Calculated properties

Ga3CrO6 (space group P-4m2) by r²SCAN+U → density 5.65 g/cm3, formation energy ΔE<sub>cp</sub> relative to the most competing phases 14 meV per atom
In<sub>2</sub>Pd<sub>11</sub>Ti<sub>7</sub> (space group #123) by DFT-r2SCAN → density 9.03 g/cm3, formation energy ΔE<sub>cp</sub> relative to the most competing phases 29 meV per atom, energy of cohesion 4.72 eV per atom, density of states at the Fermi level 0.54 per eV per atom
monoclinic copper monoxide by r²SCAN+U+rVV10 → density 6.42 g/cm3 [measured: density = 6.4 g/cm³ (tenorite)]
Mo<sub>5</sub>P<sub>6</sub> (space group #187) by DFT-r2SCAN → density 6.75 g/cm3, formation energy ΔE<sub>cp</sub> relative to the most competing phases 10 meV per atom, energy of cohesion 5.06 eV per atom, density of states at the Fermi level 0.29 per eV per atom